First-principles data

Crystal  Space group  Functional  Result
Sc12RuAl3  P4/mmm  DFT-r2SCAN  cell volume per atom 21.4 Å³ per atom
Mg3Pt12Cu  P4/mmm  DFT-r2SCAN  EFG tensor eigenvalue Vzz for Cu -0.12 ×10²¹ V/m²; EFG asymmetry parameter η at the Cu site 0.00; magnitude of the Cu quadrupole coupling constant 0.629 MHz; highest nuclear quadrupole resonance frequency of copper 0.315 MHz
Zn2CuY3  Cmmm  DFT-r2SCAN  ε″ (interband, 0.5 eV) 45; ε″ (interband, 0.75 eV) 23; ε″ (interband, 1 eV) 21; ε″ (interband, 1.25 eV) 17; ε″ (interband, 1.5 eV) 15; ε″ (interband, 2 eV) 14
BaPtZnIn  R3m  DFT-r2SCAN  heat of formation -0.65 eV atom⁻¹
Ga3PtSr  Cmcm  DFT-r2SCAN  unscreened intraband plasma energy 4.16 eV; unscreened plasma energy (minimum over polarisation directions) 3.70 eV; ħω of the lowest plasmon 12.75 eV; quasi-static Q_LSPR (−ε1/ε2) at 633 nm 0.31; αs (opaque sample) 38 %; T_vis of a 10 nm film 26 %
disodium manganese diphosphate  P-1  r2SCAN+U  electron density-of-states effective mass 0.49 mₑ; effective DOS Nc (T = 300 K) 8.7e+18 cm⁻³; gap to the next-higher conduction band in the same spin channel 0.89 eV; m*_DOS,h 16 mₑ; hole effective density of states (Nv) at 300 K 1.6e+21 cm⁻³; VB1–VB2 splitting in the spin channel of the VBM 0.22 eV
CrSnS2O8  C2/m  r2SCAN+U  max. atomic-sphere spin moment ms 3.23 μB
Bi2IrHf4  I4/mcm  DFT-r2SCAN  ε″ (interband, 3 eV) 12; ε″ (interband, 5 eV) 12
HgCu2Rb2Cl6  C2/m  r2SCAN+rVV10  electron density-of-states effective mass 0.50 mₑ; effective DOS Nc (T = 300 K) 8.8e+18 cm⁻³; energy difference between the first and second conduction bands 3.17 eV; hole effective mass 2.1 mₑ; m*_DOS,h 2.7 mₑ; hole effective density of states (Nv) at 300 K 1.1e+20 cm⁻³
Co(BC4N4)2·2H2O  C2  r2SCAN+rVV10  EFG tensor eigenvalue Vzz for Co -13.1 ×10²¹ V/m²; EFG asymmetry parameter η at the Co site 0.27; magnitude of the Co quadrupole coupling constant 133 MHz; highest nuclear quadrupole resonance frequency of cobalt 28.2 MHz
Zr3InC2  P63/mmc  DFT-r2SCAN  cell volume per atom 16.6 Å³ per atom
TaCu2RbSe4  Ama2  DFT-HSE06  calculated minimum vertical gap between the valence and conduction bands 2.59 eV; calculated SOC-corrected band gap 2.55 eV; calculated smallest direct gap including spin–orbit coupling (SOC) 2.57 eV
TiHfSi2As2  P4mm  DFT-r2SCAN  mean energy of the filled arsenic 4s states measured from the Fermi level -10.75 eV; As 4p orbital occupancy per atom 3.5; mean energy of the filled arsenic 4p states measured from the Fermi level -2.87 eV
MnZnTe2  R3m  r2SCAN+rVV10  cell volume per atom 29.5 Å³ per atom
Ba4SiTeI2  P2/m  DFT-HSE06  calculated VBM–CBM gap 0.33 eV
SrYMg4  F-43m  DFT-r2SCAN  Y 4d orbital occupancy per atom 2.4; mean energy of the filled yttrium 4d states measured from the Fermi level -0.97 eV